Computed values

rhombohedral Zr3O2 (space group #167) by DFT (PBEsol) => modulus of rigidity 109 GPa, Young's modulus E 275 GPa